crystal; symmetry; functional; remark; magnetization M [μB/atom]
Sr7CuPd8F48; P-1, #2; r2SCAN meta-GGA; the magnetic order is undecided; 0.02
V9S; Cmcm, #63; r2SCAN meta-GGA; -; 0.00